Simulation summary

## Sr3CaSn4O12 [Pm], neutral V_O (site 2 of 8), 40-atom supercell, elemental reference states
r2SCAN+D3(BJ) results
formation energy: 4.87 eV

## SrCuZnGe2 [P4/nmm], (100)-oriented surface, 6.4 Å slab
HSE03 results
remark: doubtful: it includes the strain energy of another functional's geometry
surface energy: 0.81 J/m²

## CdZn3Se2Te2 [R3m], (11-20)-oriented surface, 4.2 Å slab
r2SCAN results
surface energy: 0.26 J/m²

## HfP2S6 [Fdd2]
HSE06 results
calculated widest gap near the Fermi level: 3.343 eV
calculated gap between filled and empty levels: 3.343 eV

## ScIrGa [Pnma], (100)-oriented surface, 12.6 Å slab
HISS results
calculated band gap: 0.00 eV

## RhPd3 [I4/mmm], (100) surface, 7.7 Å film
PBEsol results
net magnetic moment: 0.00 μB per atom

## Ga6NAs4Sb [Cm], neutral V_As (site 4 of 4), 36-site supercell
HSE06 results
density of states within about 0.4 eV of the Fermi level: 0.107 states/eV per atom

## Au2AgSn [P4/mmm], neutral Au vacancy, 32-atom cell, from the pure elements
TM results
remark: doubtful: it includes the strain energy of another functional's geometry
formation energy: 0.98 eV